## Sc₄Cu₃Ag in P4/mmm, (101) surface, top layer Cu, then Cu
r²SCAN results
E_vac − E_F: 4.00 eV

## brownmillerite-type Ca₂FeGaO₅, (100) surface, top layer 2 O, then O, from the bulk band edges
r2SCAN+U results
ionisation energy: 5.58 eV

## AlAs, interstitial Mg (Mgᵢ) diffusion, charge state +2
RPA+ on r2SCAN's orbitals results
ΔE_m for three-dimensional migration: 1.06 eV

## Ba₂In₅P₅ in Pnma, O_P center, 4c position, (x, y, z) = (0.38, 0.25, 0.51), growth chemical potentials minimizing the defect's E_form
r2SCAN+rVV10 with HSE06 band edges results
E_f(q = +1, E_F = E_VBM): 2.05 eV
E_f(q = 0, E_F = E_VBM): 2.60 eV
E_f(q = -1, E_F = E_VBM): 2.81 eV

## CdP₂ in I4₁22, C_P center
r2SCAN with HSE06 band edges results
remark: further charges may be stable
zero-phonon transition energy for electron capture by the q = 0 defect: 0.96 eV
relaxation energy for electron capture in charge state 0: 0.89 eV
mean phonon energy ħω for electron capture at q = 0: 26 meV
lower limit on the Huang–Rhys factor for electron capture by a center of charge 0: 33.9
classical CC-diagram barrier to nonradiative electron trapping by a defect of charge 0: 0.00 eV

## Ca₄Ta₂O₉ in P2₁/c, Caᵢ center
r2SCAN with HSE06 band edges results
remark: further charges may be stable
number of unpaired electrons (q = +2): 0.00
number of unpaired electrons (q = +1): 1

## Sr₂PdSb₂ in C2/m, (001) surface, top layer Sb, then Sr
r2SCAN+rVV10 results
directionally averaged tensile surface stress: 1.4 N/m

## Mg2GeS4 in Pnma, Ge on S's site, site 8d at 0.17 0.52 0.25
DD-RSH-CAM results
remark: further charges may be stable
(+4/+3) charge transition level above the VBM: 0.41 eV
(+4/+3) charge transition level below the CBM: 3.85 eV
(+3/+2) charge transition level above the VBM: 1.33 eV
(+3/+2) charge transition level below the CBM: 2.93 eV
(+2/+1) charge transition level above the VBM: 1.69 eV
(+2/+1) charge transition level below the CBM: 2.57 eV

## ZnNi(CN)₄ in P4₂/mcm, (100) surface, top layer half a layer of Zn, then 2 N, from the bulk band edges
r²SCAN results
ionisation energy: 7.07 eV

## SrMoF₆ in R3̄, (0001) surface, top layer 3 F, then Mo and, on the other side, top layer Sr, then 3 F
r2SCAN+U results
γ_avg: 0.56 J/m^2
occupied surface-state energy relative to the VBM: 0.24 eV
mean direction-averaged surface stress (tensile positive): -0.9 N/m

## TiNb3S6 in P6322
r²SCAN results
volume per atom: 18.2 Å^3/atom

## scheelite-type CaZnF₄, Al_Zn center, in the growth limit that most favours this defect
r2SCAN with HSE06 band edges results
formation energy ΔE_f with the Fermi level at the center of the bandgap: -0.87 eV